According to r²SCAN+U+rVV10, VInBeF6 in P1, triclinic has a magnetization of 0.18 T.
At the r2SCAN meta-GGA level, SnCo3B in Pm-3m, cubic shows a magnetization of 0.57 T and a Fermi-level spin polarization of -14 %.
At the r2SCAN meta-GGA level, RhYbF6 in Fm-3m, cubic shows a magnetization of 0.084 T.
At the r²SCAN+rVV10 level, Ba8Ag3Au in R-3m shows a magnetization of 0.020 T and a Fermi-level spin polarization of 13 %.
According to r2SCAN meta-GGA, Fe5Si in Cmmm, orthorhombic has a magnetization of 2.11 T and a Fermi-level spin polarization of -35 %.
At the r²SCAN+U level, W2CoLa2Sr2O12 in R-3m, rhombohedral shows a magnetization of 0.14 T.
According to r²SCAN+U, Np3Fr4Si4O17 in C2/m, monoclinic has a magnetization of 0.069 T.
According to r2SCAN meta-GGA, Fe14MoSi in Cmmm, orthorhombic has a magnetization of 2.11 T and a Fermi-level spin polarization of -28 %.
At the r²SCAN+rVV10 level, PuLa3K4Te8 in R-3m, rhombohedral shows a magnetization of 0.096 T.
According to r2SCAN meta-GGA, CaLa2Sc in P4/mmm has a magnetization of 0.045 T and a Fermi-level spin polarization of 30 %.
At the r²SCAN+rVV10 level, EuKBr3 in R-3, rhombohedral shows a magnetization of 0.43 T.
According to r²SCAN+rVV10, GdLiRb2Cl6 in Fm-3m, cubic has a magnetization of 0.30 T.
According to r²SCAN+U, PdNi3Ag3O8 in C2/m, monoclinic has a magnetization of 0.053 T and a Fermi-level spin polarization of -53 %.
According to r2SCAN meta-GGA, PtFeV2 in P4/mmm, tetragonal has a magnetization of 0.20 T and a Fermi-level spin polarization of 23 %.
At the r2SCAN meta-GGA level, InPd9Nb2 in P4/mmm, tetragonal shows a magnetization of 0.030 T and a Fermi-level spin polarization of 27 %.
At the r2SCAN meta-GGA level, Cr4Ge2CN in P-3m1, trigonal shows a magnetization of 0.046 T and a Fermi-level spin polarization of -12 %.